Calculated properties

When Te substituting for S (6-fold site) in Ca3Sc3ZnS8 [R-3m] (1 in 16) is calculated with PET-OMAD-S (machine-learned potential), the energy of substitution is 2.3 eV.